Simulation summary

With DFT-r2SCAN, we obtain for shandite-type Pd3Pb2S2 a R(450 nm) of 48 %, a R(550 nm) of 46 %, a R(633 nm) of 47 % and a R(650 nm) of 49 %. With DFT-HSE06, we obtain for Zn3MnSe4 in I-42m a calculated energy band gap of 2.5 eV. With DFT-r2SCAN, we obtain for Au3In2Sn2 in C2/m a Fermi-level density of states of 0.36 per eV per atom. With DFT-r2SCAN, we obtain for La3Mg5 in Im-3m an electric field gradient (EFG) V_zz at lanthanum nuclei of 1.98 ×10²¹ V/m², an asymmetry parameter of the electric field gradient at La of 0.00, a magnitude of e²qQ/h at the La site of 9.89 MHz and a highest La NQR frequency of 2.12 MHz. With r2SCAN+U+rVV10, we obtain for FeBr2Cl in Imm2 a VB1–VB2 splitting in the spin channel of the VBM of 0.04 eV. Calculations on NaYGe2O6 in C2/c with DFT-r2SCAN yield an atomic volume of 14 Å³/atom. With r2SCAN+U, we obtain for Cr2ZrTaO8 in Cmmm a normalized volume derivative of the magnetic moment, (V/M)(dM/dV) of 0.68 and a bulk modulus −V(∂P/∂V) of 225 GPa. Calculations on TaW4Ir5 in P4/mmm with DFT-r2SCAN yield an absorptive part of the interband relative permittivity at 3 eV of 24 and an absorptive part of the interband relative permittivity at 5 eV of 15. Calculations on LiGa(SeO3)2 in I-42d with DFT-r2SCAN yield an in-plane electron effective mass m*_ab of 3.6 m_e and an electron effective mass along the c axis of 3.4 m_e. With DFT-r2SCAN, we obtain for Ba3EuNb2O9 in P-3m1 an electric field gradient (EFG) V_zz at niobium nuclei of 1.37 ×10²¹ V/m², an asymmetry parameter of the electric field gradient at Nb of 0.00, a magnitude of e²qQ/h at the Nb site of 10.6 MHz and a highest Nb NQR frequency of 1.77 MHz. Calculations on MnCoZn4 in C2/m with DFT-r2SCAN yield an atomic volume of 13 Å³/atom. Calculations on Ta2Ru3Pd3 in Pmmm with DFT-r2SCAN yield a Ta 5d orbital occupancy per atom of 3.7, an occupied Ta 5d band centre relative to E_F of -3.15 eV, a Ru 4d orbital occupancy per atom of 7.3, an occupied Ru 4d band centre relative to E_F of -2.56 eV, a Pd 4d orbital occupancy per atom of 9.1 and an occupied Pd 4d band centre relative to E_F of -3.90 eV. Calculations on CaAg2Sn in Fm-3m with DFT-r2SCAN yield a Fermi-level density of states of 0.21 per eV per atom. Calculations on Nb3InB2 in P63/mmc with DFT-r2SCAN yield a Bader volume averaged over Nb sites of 14.1 Å3, a Bader volume averaged over In sites of 24.3 Å3 and a Bader volume averaged over B sites of 12.4 Å3. Calculations on CsY10C4I18 in P-1 with r2SCAN+rVV10 yield a Bader volume averaged over Cs sites of 42.3 Å3, a Bader volume averaged over Y sites of 15.9 Å3, a Bader volume averaged over C sites of 16.3 Å3 and a Bader volume averaged over I sites of 47.0 Å3. Calculations on NbCrB4 in P6/mmm with DFT-r2SCAN yield a color coordinate L* of 78, a CIELAB a* of 5, a CIELAB b* (+ yellow, − blue) of 4 and a chroma (C*_ab) of 6. Calculations on YAcCu2Ge2 in P-3m1 with DFT-r2SCAN yield a Fermi-level density of states of 0.24 per eV per atom. With r2SCAN+rVV10, we obtain for Y4AgTe3 in Cmmm an atomic volume of 28 Å³/atom. With r2SCAN shifted to the HSE06 gap, we obtain for TaVCo2Sn2 in Pm a n (E ∥ b, λ = 589 nm) of 6.87, a n (λ = 589 nm, E at 12° to c) of 7.19 and a n (λ = 589 nm, E at 31° to a) of 7.23. With DFT-r2SCAN, we obtain for Pd8Ga2Ge in Immm an absorptive part of the interband relative permittivity at 0.5 eV of 62, an absorptive part of the interband relative permittivity at 0.75 eV of 48, an absorptive part of the interband relative permittivity at 1 eV of 37, an absorptive part of the interband relative permittivity at 1.25 eV of 30, an absorptive part of the interband relative permittivity at 1.5 eV of 26 and an absorptive part of the interband relative permittivity at 2 eV of 20. Calculations on LaNiIrSn2 in P4/nmm with DFT-r2SCAN yield an atomic volume of 21 Å³/atom. Calculations on TaCuAl in Amm2 with DFT-r2SCAN yield a real part of the dielectric function at 633 nm of -3.4 and an imaginary permittivity ε″ at 633 nm of 21. With DFT-r2SCAN, we obtain for Sr2RhF8 in C2/m a mean net atomic charge of Sr from Bader analysis of 1.74 e, a mean net atomic charge of Rh from Bader analysis of 2.05 e and a mean net atomic charge of F from Bader analysis of -0.69 e. Calculations on CuZnNiF6 in P4_2nm with r2SCAN+U yield a calculated direct gap E_g^dir of 2.54 eV.